| Crystal | Case | Method | Force pulling the fragment of 1 Al and 1 Cl back (at 13.66 fs) [eV/Å] | Force pulling the fragment of 1 Al and 1 Cl back (at 27.33 fs) [eV/Å] | Force pulling the fragment of 1 Al and 1 Cl back (at 40.22 fs) [eV/Å] | Force pulling the fragment of 1 Al and 1 Cl back (at 59.1 fs) [eV/Å] | Force pulling the fragment of 1 Al and 1 Cl back (at 74.43 fs) [eV/Å] | Force pulling the fragment of 1 Al and 1 Cl back (at 94.52 fs) [eV/Å] |
|---|---|---|---|---|---|---|---|---|
| clean Al(100) surface after addition of 12.6 Cl/nm² | recoil ejection of AlCl from the surface, kick along the outward normal to the group fragment of 1 Al and 1 Cl as a whole with ligands that it shared with its neighbours, which has 4 Al-Al and 1 Cl-Al bonds to the surface and whose Al lies 3.74 Å below the highest atom, 1.27 nm² cell at 0 K, one trajectory after a recoil of 5.922 eV | r2SCAN molecular dynamics | 2.43 | 1.88 | 1.20 | 0.76 | 0.54 | 0.65 |